Formula & Space group & Case & experiment & Functional & Remark & Result \\
\hline
aluminum phosphide AlP & - & film, in (110) orientation,, slab thickness of about 8 Å & - & revPBE & - & CBM depth below vacuum 4.21 eV \\
RuCoAl2 & R-3m & - & - & AM05 & - & N(E) within ~0.4 eV of E_F 0.703 states/eV per atom \\
tetragonal strontium tin titanium oxide Sr2SnTiO6 & P4/mmm & - & - & HSEsol & - & computed VBM–CBM gap 4.49 eV \\
(0001) hexagonal close-packed Tc surface & - & thickness t = 13.2 Å & Tc (P63/mmc): work function 4.58 eV (polycrystal) & revPBE & - & E_vac − E_F 4.64 eV \\
rhombohedral scandium bismuth aluminum oxide ScBi2AlO6 & R3 & point defect Cd_Bi (site 1 of 2), 25% Cd-doped & - & DFT-PBEsol & doubtful & lattice constant c 13.72 Å \\
monoclinic hafnium tantalum niobium carbide Hf2Ta2NbC5 & C2/m & point defect B_C (next to 1 Hf, 2 Nb and 3 Ta), sublattice concentration 1/15 & - & DFT-PBEsol & - & ΔE_sub 0.20 eV \\
trigonal Ta3Nb3C2N & P3 & - & - & DFT-PBEsol & - & lattice constant a 5.339 Å; lattice constant c 4.917 Å \\
(010) marcasite-type RuAs2 surface & Pnnm & thickness t = 9.3 Å & - & DFT-r2SCAN & - & E_surf 1.45 J/m2 \\
(0001) α-quartz GeO2 surface & - & thickness t = 7.5 Å & - & HSE06@PBE & - & IP 9.58 eV \\
NaLiTa2O6 & R3 & Mo substituting for Ta (site 1 of 2), 1 in 8 & - & r2SCAN+rVV10 & - & computed largest eigenvalue gap in the neighborhood of the Fermi level 2.397 eV; computed energy separation between the highest filled and lowest empty states 0.000 eV \\
(11-20) rhombohedral yttrium aluminum nitride YAlN2 surface & R3m & thickness t = 6.8 Å & - & SevenNet-0 (machine-learned potential) & - & E_surf 0.63 J/m2 \\
(010) orthorhombic magnesium cadmium oxide MgCd3O4 surface & Amm2 & thickness t = 13.0 Å & - & DFT-PBEsol & - & IP 5.57 eV \\
monoclinic gallium aluminum antimonide Ga4Al3Sb7 & Cm & neutral point defect V_Al (site 3 of 3), 42-atom host supercell, chemical potentials taken from the elemental phases & - & PET-OMat-S (machine-learned potential) & - & formation energy E_f 2.20 eV \\
orthorhombic BaBr2 & Pnma & (001) surface, 14.8 Å film & - & DFT-r2SCAN & - & CBM depth below vacuum 1.58 eV \\
tetragonal IrPd intermetallic & P4/mmm & (110) face, thickness t = 5.8 Å & - & DFT-PBEsol & doubtful: it includes the strain energy of another functional's geometry & E_surf 2.51 J/m2 \\
rutile-type ZrO2 & P42/mnm & neutral point defect V_O, 24-site supercell, μ_O at the O-rich limit & - & DFT-PBEsol & doubtful: it includes the strain energy of another functional's geometry & formation energy E_f 6.92 eV \\